Y3ZnAl3Sn2 [P-62m] | DFT (r2SCAN) | second-order elastic constant C11: 124 GPa | second-order elastic constant C12: 53.5 GPa | second-order elastic constant C13: 48.3 GPa | second-order elastic constant C33: 136 GPa | second-order elastic constant C44: 60.0 GPa
monoclinic FeAsO4 [P21/c] | r2SCAN+U | conduction-band effective mass: 38.00 m0
BaInGe2S6 [C2/c, no. 15] | r2SCAN+rVV10 | minimum Ge–S interatomic distance: 2.24 angstrom | minimum In–S interatomic distance: 2.58 angstrom | minimum Ba–S interatomic distance: 3.18 angstrom
La-Al compound LaAl7 [Fm-3m, no. 225] | DFT (r2SCAN) | interband ε2 at 0.5 eV: 192 | interband ε2 at 0.75 eV: 74 | interband ε2 at 1 eV: 54 | interband ε2 at 1.25 eV: 45 | interband ε2 at 1.5 eV: 33 | interband ε2 at 2 eV: 34
MgV2O2F6 [C2, no. 5] | r2SCAN+U | hole effective mass at 5 degrees from the crystallographic a direction: 11 m0 | hole mass along the b-axis: 11 m0
Mg-Co-In compound Mg2CoIn3 [P6_3/mmc, no. 194] | DFT (r2SCAN) | log-log slope of magnetic moment versus volume: 2.12 | B: 57.6 GPa
SrRuSn2 [P21/m] | DFT (r2SCAN) | second-order elastic constant C44: 29.5 GPa | second-order elastic constant C55: 24.9 GPa | second-order elastic constant C66: 23.9 GPa | second-order elastic constant C15: 0.0 GPa | second-order elastic constant C25: -1.5 GPa | second-order elastic constant C35: 13.9 GPa
yttrium palladium zinc silicide YPdZnSi2 [I-4m2, no. 119] | DFT (r2SCAN) | average partial charge on yttrium by Bader partitioning: 1.70 e | average partial charge on palladium by Bader partitioning: -0.93 e | average partial charge on zinc by Bader partitioning: 0.16 e | average partial charge on silicon by Bader partitioning: -0.47 e
Hf-Mn-Co compound HfMn6Co6 [Immm, no. 71] | DFT (r2SCAN) | main component Vzz of the EFG tensor at Hf: 6.46 ×10²¹ V/m² | asymmetry parameter η of the Hf EFG tensor: 0.12 | Hf quadrupolar coupling magnitude: 526 MHz | highest nuclear quadrupole resonance frequency of hafnium: 113 MHz
thallium copper thorium selenide TlCuThSe3 [Cmcm, no. 63] | r2SCAN+rVV10 | bulk modulus divided by modulus of rigidity: 2.37 | longitudinal speed of sound: 2.81 km/s | transverse speed of sound: 1.46 km/s | average sound velocity: 1.64 km/s | θD: 162 K | minimum lattice contribution to the thermal conductivity: 0.36 W m-1 K-1
Zr-Rh compound ZrRh [Pnma, no. 62] | DFT (r2SCAN) | average partial charge on zirconium by Bader partitioning: 1.59 e | average partial charge on rhodium by Bader partitioning: -1.59 e
gold rhodium telluride AuRhTe4 [C2/m, no. 12] | r2SCAN+rVV10 | Au 5d partial density of states at the Fermi level per eV per Au atom: 0.10 | Rh 4d partial density of states at the Fermi level per eV per Rh atom: 0.23 | Te 5s partial density of states at the Fermi level per eV per Te atom: 0.019 | Te 5p partial density of states at the Fermi level per eV per Te atom: 0.36
Pd-Au-Ga compound Pd3Au2Ga2 [C2/m, no. 12] | DFT (r2SCAN) | K0: 129 GPa
barium scandium palladium arsenide Ba2ScPd3As4 [P-4m2, no. 115] | DFT (r2SCAN) | interband ε2 at 3 eV: 9.9 | interband ε2 at 5 eV: 7.0
C14H18N4 [Pc, no. 7] | r2SCAN+rVV10 | E_hull: 186 meV per atom | atomization energy per atom: 4.73 eV/atom | density: 1.32 g/cm^3
terbium iridium silicide TbIrSi [Pnma, no. 62] | DFT (r2SCAN) | interband ε2 at 0.5 eV: 27 | interband ε2 at 0.75 eV: 23 | interband ε2 at 1 eV: 22 | interband ε2 at 1.25 eV: 24 | interband ε2 at 1.5 eV: 20 | interband ε2 at 2 eV: 13
Ca2CoCu3Ge4 [P-4m2] | DFT (r2SCAN) | resistivity–mean free path product along the worst axis: 44.1 ×10⁻¹⁶ Ω m²
MgPt6Zn [P4/mmm] | DFT (r2SCAN) | Pt–Pt nearest-neighbor distance: 2.75 angstrom | minimum Pt–Zn interatomic distance: 2.75 angstrom | minimum Mg–Pt interatomic distance: 2.76 angstrom
DyAgGe [P-62m] | hybrid DFT (HSE06) (remark: 4f levels left out) | calculated Eg: 0.0 eV
gallium ruthenium fluoride GaRuF6 [R-3, no. 148] | DFT (r2SCAN) | formation energy from the elements: -2.3 eV/atom
MoAs2O7 [P2_1/c, no. 14] | r2SCAN+U+rVV10 | me*[010]: 1.0 m0 | me* along a: 4.8 m0
MnSbO4 [Cm, no. 8] | r2SCAN+U | n(Mn 3d) per atom summed over filled states: 4.9 | occupied Mn 3d band center relative to the Fermi level: -4.11 eV | n(Sb 5s) per atom summed over filled states: 0.7 | occupied Sb 5s band center relative to the Fermi level: -9.66 eV | n(Sb 5p) per atom summed over filled states: 1.0 | occupied Sb 5p band center relative to the Fermi level: -6.50 eV
Ru2GeSi [P4/mmm] | DFT (r2SCAN) | Ru 4d partial density of states at the Fermi level per eV per Ru atom: 0.15 | Ge 4s partial density of states at the Fermi level per eV per Ge atom: 0.062 | Ge 4p partial density of states at the Fermi level per eV per Ge atom: 0.074 | Si 3p partial density of states at the Fermi level per eV per Si atom: 0.058
cesium silver lead bromide Cs3Ag2PbBr9 [P-3m1, no. 164] | r2SCAN+rVV10 | calculated band gap in the presence of spin-orbit coupling: 0.00 eV
lanthanum gold sulfide LaAuS2 [P2_1/m, no. 11] | hybrid DFT (HSE06) | calculated Eg: 1.7 eV
C6H6N2S [P2_1/c, no. 14] | hybrid DFT (HSE06) | calculated direct gap Eg^dir: 3.35 eV | calculated band gap in the presence of spin-orbit coupling: 3.33 eV
francium lithium yttrium bromide Fr2LiYBr6 [Fm-3m, no. 225] | hybrid DFT (HSE06) | calculated direct gap Eg^dir: 5.31 eV | calculated band gap in the presence of spin-orbit coupling: 5.18 eV | calculated minimum direct band gap with spin-orbit coupling: 5.18 eV
PaI4Cl [I4/m, no. 87] | r2SCAN+rVV10 | energy separation ΔE to the next valence band: 0.36 eV
RhPBr2 [P3m1, no. 156] | r2SCAN+rVV10 | electron DOS effective mass: 0.79 m0 | conduction band effective density of states Nc at room temperature: 1.8e+19 per cm³ | gap to the next-higher conduction band: 1.16 eV | valence-band hole effective mass: 1.6 m0 | density of states effective mass of holes: 5.9 m0 | effective density of states in the valence band at room temperature: 3.6e+20 per cm³
W7O17(PO4)2 [P2_1/c, no. 14] | r2SCAN+U | n(W 5d) per atom summed over filled states: 3.0 | occupied W 5d band center relative to the Fermi level: -6.50 eV | n(P 3p) per atom summed over filled states: 1.0 | occupied P 3p band center relative to the Fermi level: -7.56 eV | n(O 2p) per atom summed over filled states: 4.9 | occupied O 2p band center relative to the Fermi level: -5.09 eV
Ca5Sb2Te2 [Cmce, no. 64] | r2SCAN+rVV10 | bulk modulus divided by modulus of rigidity: 1.62 | longitudinal speed of sound: 4.17 km/s | transverse speed of sound: 2.43 km/s | average sound velocity: 2.69 km/s | θD: 255 K | minimum lattice contribution to the thermal conductivity: 0.51 W m-1 K-1
Sc-Mg-Ru-Ga compound Sc4MgRuGa2 [R-3m, no. 166] | DFT (r2SCAN) | average partial charge on scandium by Bader partitioning: 1.38 e | average partial charge on magnesium by Bader partitioning: 1.17 e | average partial charge on ruthenium by Bader partitioning: -2.19 e | average partial charge on gallium by Bader partitioning: -2.24 e